We ran MACE-MPA-0 (machine-learned potential) on CuNi3 (C2/m) and found that its average volume per atom is 11.1 A^3/atom.

We ran TM on CrIr (Pmma) and found that its near-Fermi-level density of states (DOS, window half-width ≈ 0.4 eV) is 0.933 states/eV per atom.

We ran PBEsol on MoMnFeGa (F-43m) and found that its calculated band gap Eg is 0.00 eV.

When Al2CuCo2 (I4mm) is calculated with HSE06 (remark: doubtful: it includes the strain energy of another functional's geometry), the formation energy per atom is -0.19 eV atom⁻¹.

When NbBiO4 (P2/c) is calculated with PBEsol, the formation energy per atom is -2.23 eV atom⁻¹.

When NiPtCo2Fe2 (P6/mmm) ((2,2) superlattice) is calculated with PBEsol, the formation energy per atom is 0.03 eV atom⁻¹.

We ran LDA (VWN) on MnSeS (P3m1) (1 + 1 superlattice) and found that its net magnetic moment μ is 0.94 μ_B/atom.

We ran PBEsol on tetragonal LaC2 and found that its formation energy per atom is -0.14 eV atom⁻¹. In experiments on it, the formation enthalpy is -17 kcal/mol, or -0.246 eV/atom (298 K).

We ran r²SCAN on MoWB (P4/mbm) (1 + 1 superlattice) and found that its mass per unit volume is 13.18 g/cm^3, its mean NN distance is 2.368 Å, its unit cell dimension a is 5.546 Å, its cell parameter along the c axis is 4.760 Å, its mean bond length at the W site for 15-fold coordination is 2.754 Å and its mean bond length at the Mo site for 15-fold coordination is 2.759 Å.

When Sn2Fe2La (I4/mmm) is calculated with PBEsol, the calculated band gap Eg is 0.00 eV.

We ran PBEsol on AgKBr2 (Pmmn) ((2,2) superlattice) and found that its mass per unit volume is 4.489 g/cm^3, its mean NN distance is 2.876 Å, its unit cell dimension a is 4.205 Å, its lattice parameter b is 6.277 Å, its cell parameter along the c axis is 8.598 Å and its mean bond length at the K site for 6-fold coordination is 3.196 Å.

When CoBa2Ge (R3m) is calculated with PBEsol+DMFT, the maximum long-time d-shell magnetic moment in the paramagnetic phase is 0.420 μB, the highest instantaneous on-site magnetic moment of the d electrons is 1.436 μB and the quasi-particle mass in units of the bare band mass is 1.372.